C₁₄H₁₈Cl₂N₆O₆Pd in P1̄ by r2SCAN+rVV10 => number of 2p electrons per nitrogen atom in filled states 3.1, centre of gravity of the occupied N 2p states with respect to the top of the valence band -5.42 eV, number of 1s electrons per hydrogen atom in filled states 0.7, centre of gravity of the occupied H 1s states with respect to the top of the valence band -6.03 eV, number of 3p electrons per chlorine atom in filled states 5.5, centre of gravity of the occupied Cl 3p states with respect to the top of the valence band -1.75 eV
cesium potassium plutonium oxide (CsK₂PuO₅) in Immm by r2SCAN shifted to the HSE06 gap => n(0) 1.93, clamped-ion dielectric permittivity ε(∞) 3.73, index of refraction n for 589 nm light 2.02, zero-frequency electronic birefringence Δn(0) 0.015, birefringence (λ = 589 nm) 0.055, Abbe no. 12
GdY₂Mg₃HgAl₂ in Amm2 by DFT-r2SCAN => EFG tensor eigenvalue Vzz for Gd -10.1 ×10²¹ V/m², ηQ(Gd) 0.83, magnitude of e²qQ/h at the Gd site 309 MHz, maximum gadolinium nuclear quadrupole resonance (NQR) frequency 171 MHz, EFG tensor eigenvalue Vzz for Y -5.28 ×10²¹ V/m², ηQ(Y) 0.75
Sc₅Ni₆Al intermetallic in Immm by DFT-r2SCAN => first-neighbor distance r(Ni–Al) 2.61 Å, first-neighbor distance r(Sc–Ni) 2.62 Å
cobalt scandium oxide (Co₂Sc₂O₇) in I4₁/a by r2SCAN+U => first-neighbor distance r(Co–O) 1.84 Å, first-neighbor distance r(Sc–O) 2.05 Å
Ni₆Zn₂Al intermetallic in P6̄2m by DFT-r2SCAN => spectral reflectance R(λ) at 450 nm 53 %, spectral reflectance R(λ) at 550 nm 60 %, spectral reflectance R(λ) at 633 nm 61 %, spectral reflectance R(λ) at 650 nm 62 %
Sc5Ni2As in I4/mcm by DFT-r2SCAN => mean atoms-in-molecules (AIM) basin volume for Sc 13.0 Å^3, mean atoms-in-molecules (AIM) basin volume for Ni 24.9 Å^3, mean atoms-in-molecules (AIM) basin volume for As 32.0 Å^3
Ni5CuZn3 in P-62m by DFT-r2SCAN => number of 3d electrons per nickel atom in filled states 9.0, normalized first moment of the occupied Ni 3d projected density of states about EF -1.70 eV, number of 3d electrons per copper atom in filled states 9.8, normalized first moment of the occupied Cu 3d projected density of states about EF -3.13 eV, number of 3d electrons per zinc atom in filled states 10, normalized first moment of the occupied Zn 3d projected density of states about EF -7.41 eV
Na2CeAcTe4 in P2/m by r2SCAN+rVV10 shifted to the HSE06 gap => refractive index at 589 nm normal to the bc plane 2.47, real part of the refractive index for E ∥ b at 589 nm 2.61, refractive index nc at 589 nm 2.61
RbTlTe₂Se₄ in I4̄2m by r2SCAN+rVV10 => N(EF) with SOC 0.26 per eV per atom
lanthanum yttrium telluride (LaYTe₂) in R3m by r2SCAN+rVV10 => Im ε_inter at ħω = 0.5 eV 64, Im ε_inter at ħω = 0.75 eV 40, Im ε_inter at ħω = 1 eV 38, Im ε_inter at ħω = 1.25 eV 16, Im ε_inter at ħω = 1.5 eV 7.9, Im ε_inter at ħω = 2 eV 3.5
Mg₅Ir₃ intermetallic in Cmmm, Mössbauer hyperfine parameters of 193Ir by DFT-r2SCAN => mean isomer shift δ with respect to metallic iridium -0.14 mm/s
SrNi₂Te₃O₈Cl₂ in P2₁/c by r2SCAN+U+rVV10 => first-neighbor distance r(Te–O) 1.87 Å, first-neighbor distance r(Ni–O) 2.03 Å, first-neighbor distance r(Ni–Cl) 2.39 Å, first-neighbor distance r(Sr–O) 2.46 Å
beta-titanium tribromide by r2SCAN+U+rVV10 => total magnetic moment per atom 0.0 μ_B/atom
barium holmium gold telluride (BaHoAuTe₃) in Cmcm by DFT-HSE06 (remark: 4f levels left out) => calculated min. direct gap 1.45 eV, calculated band gap including spin-orbit coupling 0.96 eV, calculated Eg^dir (with SOC) 1.28 eV
Sc₅Ni₄Cu intermetallic in P4/mmm by DFT-r2SCAN => heat of formation -0.4 eV/atom